The reaction Zn(CH3)2(g) → ZnCH3* + CH3* (dissociative adsorption; ZnCH3 goes to the Sb atom and CH3 to the Ga atom) at two bonded surface atoms (bare Ga and bare Sb) on clean GaSb(110) surface (1.58 nm² surface cell) was studied in r²SCAN+rVV10, where its d(Zn–Sb) at the TS (bond formed) equals 2.92 Å, its d(C–Ga) at the TS (bond formed) equals 2.16 Å, its transition-state interatomic distance of the Zn–C bond broken in the reaction equals 2.24 Å and its lower bound on the size of the imaginary frequency along the reaction coordinate at the TS equals 47 cm^-1.